Calculated properties

A defect pair of a fluorine interstitial defect and chlorine incorporated on the carbon sublattice in 4H-SiC (4H host, defect of charge 0 at the C site having 4 Si atoms between 1.88 and 1.90 Å away) was studied in DFT-r2SCAN (remark: such values missed their lab check), where its defect-induced change in the 1s binding energy of one carbon atom 3.6 Å from the center of the defect (initial-state model, relative to the perfect crystal) equals -0.13 eV, its initial-state C 1s core-level shift (CLS) in binding energy vs. pristine bulk, mean over 2 atoms 3.7 Å from the defect centre equals 0.37 eV and its defect-induced change in the 1s binding energy of one carbon atom 3.9 Å from the center of the defect (initial-state model, relative to the perfect crystal) equals 0.25 eV.
Within DFT-r2SCAN, interstitial N in C [Fd-3m] (charge -1) (remark: such values missed their lab check) is found to have an initial-state C 1s core-level shift (CLS) in binding energy vs. pristine bulk, mean over 2 atoms 2.6 Å from the defect centre of -0.64 eV and an initial-state C 1s core-level shift (CLS) in binding energy vs. pristine bulk, mean over 4 atoms 3.1 Å from the defect centre of -1.19 eV.